Within DD-RSH-CAM, Mg(Sc) in zircon-type ScVO₄ (I4₁/amd) is found to have a charge-state transition level (+1/−1) referenced to the VBM of 1.83 eV and a charge-state transition level (+1/−1) under the CBM of 3.80 eV.
V(As) in Li₂Ba₂SbAs (P-6m2) was studied in HSE06, where its charge-state transition level (+2/+1) referenced to the VBM equals 0.47 eV, its charge-state transition level (+2/+1) under the CBM equals 0.87 eV, its charge-state transition level (+1/0) referenced to the VBM equals 1.33 eV and its charge-state transition level (+1/0) under the CBM equals 0.01 eV.
Mg vacancy in columbite-type MgV2O6 (Pbcn) was studied in r2SCAN with HSE06 band edges, where its charge-state transition level (+4/+3) referenced to the VBM equals 0.56 eV, its charge-state transition level (+4/+3) under the CBM equals 3.00 eV, its charge-state transition level (+3/+2) referenced to the VBM equals 0.81 eV, its charge-state transition level (+3/+2) under the CBM equals 2.75 eV, its charge-state transition level (+2/−2) referenced to the VBM equals 1.24 eV and its charge-state transition level (+2/−2) under the CBM equals 2.33 eV.
Within r2SCAN with HSE06 band edges, Mg(Cu) in Cu₆Zn₃Sn₃Se₄S₈ (Cm) (on the 4b lattice site at 0.34, 0.24, 0.67) is found to have a charge-state transition level (+1/0) referenced to the VBM of 0.92 eV and a charge-state transition level (+1/0) under the CBM of 0.01 eV.
In(S) in LaInS₃ (Pnma) (Wyckoff position 4c at (0.35, 0.25, 0.51)) was studied in r2SCAN with HSE06 band edges (remark: further charges may be stable), where its charge-state transition level (+3/+2) referenced to the VBM equals 1.09 eV, its charge-state transition level (+3/+2) under the CBM equals 0.70 eV, its charge-state transition level (+2/0) referenced to the VBM equals 1.45 eV, its charge-state transition level (+2/0) under the CBM equals 0.34 eV, its charge-state transition level (0/−1) referenced to the VBM equals 1.54 eV and its charge-state transition level (0/−1) under the CBM equals 0.25 eV.
Interstitial Be in Zn2BeO3 (Imm2) was studied in r2SCAN with HSE06 band edges (remark: further charges may be stable), where its charge-state transition level (+2/+1) referenced to the VBM equals 3.35 eV, its charge-state transition level (+2/+1) under the CBM equals 0.22 eV, its charge-state transition level (+1/0) referenced to the VBM equals 3.52 eV and its charge-state transition level (+1/0) under the CBM equals 0.06 eV.
Within HSE06, S on As's site in CdGaAsS (R3m) is found to have a charge-state transition level (+1/0) referenced to the VBM of 1.39 eV and a charge-state transition level (+1/0) under the CBM of 0.00 eV.
In(Cd) in Mg₆CdZnO₈ (P4/mmm) was studied in HSE06 (remark: further charges may be stable), where its charge-state transition level (+1/0) referenced to the VBM equals 2.94 eV and its charge-state transition level (+1/0) under the CBM equals 0.02 eV.
Li(Ca) in Ca₅Si₂N₆ (C2/m) (4h site at (0, 0.24, 0.5)) was studied in DD-RSH-CAM (remark: further charges may be stable), where its charge-state transition level (0/−1) referenced to the VBM equals 0.88 eV and its charge-state transition level (0/−1) under the CBM equals 3.48 eV.
Within HSE06, Kᵢ in K₂CdO₂ (Pbcn) is found to have a charge-state transition level (+1/0) referenced to the VBM of 2.67 eV and a charge-state transition level (+1/0) under the CBM of 0.06 eV.
Within r2SCAN with HSE06 band edges, Ga vacancy in BaGaSnH (P3m1) (remark: further charges may be stable) is found to have a charge-state transition level (−1/−2) referenced to the VBM of 0.23 eV, a charge-state transition level (−1/−2) under the CBM of 0.59 eV, a charge-state transition level (−2/−3) referenced to the VBM of 0.63 eV and a charge-state transition level (−2/−3) under the CBM of 0.19 eV.
Within r2SCAN, the (Si(Y) + Si(Y)) complex in cubic Y₂O₃ (Ia-3) is found to have a charge-state transition level (+3/+2) referenced to the VBM of -0.12 eV.
Within r2SCAN with HSE06 band edges, La(Hg) in wurtzite-stannite Cu₂HgGeS₄ is found to have a charge-state transition level (+1/0) referenced to the VBM of 1.18 eV and a charge-state transition level (+1/0) under the CBM of 0.01 eV.
Mn(Si) in BaSi(PO₄)₂ (C2/m) was studied in HSE06, where its charge-state transition level (0/−1) referenced to the VBM equals 2.53 eV, its charge-state transition level (0/−1) under the CBM equals 4.87 eV, its charge-state transition level (−1/−2) referenced to the VBM equals 4.55 eV and its charge-state transition level (−1/−2) under the CBM equals 2.84 eV.
The (N(O) + V(O)) complex in baddeleyite (ZrO₂) was studied in r2SCAN, where its charge-state transition level (+4/+1) referenced to the VBM equals 0.69 eV, its charge-state transition level (+1/0) referenced to the VBM equals 3.20 eV and its charge-state transition level (0/−1) referenced to the VBM equals 3.66 eV.
Within r2SCAN, C on O's site next to Ga on Si's site in α-quartz SiO2 (P3221) (remark: C_O–Ga_Si(+1) has rearranged away from the named sites; C_O–Ga_Si can rearrange into a lower defect) is found to have a charge-state transition level (+1/0) referenced to the VBM of 2.96 eV.